First-principles data

At the hybrid DFT (HSE06) level, Cs2ScAgCl6 in Fm-3m, #225 shows a computed min. direct gap of 5.116 eV and a harmonic mean of the directional hole effective masses of 0.868 m₀.
According to MACE-MPA-0 (machine-learned potential), Mn5Al3 in I4/mcm has an enthalpy of formation of -0.06 eV atom⁻¹.
In experiments on Fe2O3 (R-3c), the bulk modulus is 206.6 GPa (adiabatic). According to MACE-MPA-0 (machine-learned potential), bixbyite-type Fe2O3 has a bulk elastic modulus of 165 GPa.
At the PET-MAD-S 1.6 (machine-learned potential) level, ordered Zr0.75Ti0.25Sb0.5As0.5 in P-6m2, #187 (P3m1 order with 15% unlike pairs) (remark: doubtful: a label or description may not fit the structure that was computed) shows an E_rel (reference: P3m1 ordering, 20% unlike pairs) of 0.992 meV/atom.
According to BLYP, Cs2La2Bi2S in I4/mmm, #139 has a density of states N(E) averaged over approximately EF ± 0.2 eV of 0.519 states/eV per atom.
According to rVV10, HfMo2S8 in P-3m1, #164 has an enthalpy of formation of -0.64 eV atom⁻¹.
At the DFT (r2SCAN) level, Ge2HfSiO8 in Pmmm, #47 shows a harmonic mean of the directional hole effective masses of 1.742 m₀, a G_VRH of 140.3 GPa, an E_VRH of 356.0 GPa, a Hill-averaged Poisson ratio of 0.268, a polycrystalline longitudinal sound velocity of 8.082 km s⁻¹ and a transverse sound velocity vt of the polycrystalline aggregate of 4.548 km s⁻¹.
According to PET-OMAD-S (machine-learned potential), TiVRh in P2/c, #13 (+3% biaxial strain in the (001) plane) has an average volume per atom of 14.4 Å^3/atom.